Crystal & Space group & Functional & Remark & Enthalpy of mixing ΔH$_{mix}$ from the P42/nmc end members Mg$_4$OF$_6$ and Ca$_4$OF$_6$ [meV per atom] \\
\hline
Ca2Mg2OF6 & Pmmn & SevenNet-0 (machine-learned potential) & doubtful: the cell and its end members may not have kept one structure & 29.14 \\